Calculated properties

Q: What does r²SCAN+rVV10 give for cubic Rb2Te(111) with a tetragonal Sn(101) overlayer?
A: The d_min (film–substrate) is 3.05 Å and the interfacial dipole shift is 2.06 eV.